InGa5P2As4 (space group Pmm2), Hg substituting for Ga (site 1 of 5), 1 in 10; r2SCAN+rVV10 (remark: doubtful: it includes the strain energy of another functional's geometry); substitution energy 1.91 eV